compound	space group	case	method	result
Zr2Rh2In	P4/mbm	-	MGGAC	calculated band gap 0.00 eV
Ru₃TaTi₂	Cmmm, orthorhombic	(010)-oriented surface, 19.5 Å slab	DFT (PBEsol)	work function 4.59 eV
GaAl2PAs2	Immm	(001) surface, 11.3 Å film	PET-OMAD-S (machine-learned potential)	surface energy 0.78 J/m²
Cu₉Ag	C2/m, monoclinic	(100)-oriented surface, 4.0 Å slab	PET-MAD-S 1.6 (machine-learned potential)	surface energy 1.89 J/m²